Within r²SCAN+rVV10, VLiF₃ (space group Pnc2) is found to have an energy of formation of -3.07 eV/atom. CrCoBi₂O₆ (space group R3) was studied in r2SCAN, where its density equals 9.02 g/cm³, its energy above competing phases equals 69 meV/atom and its cohesive energy equals 4.51 eV/atom.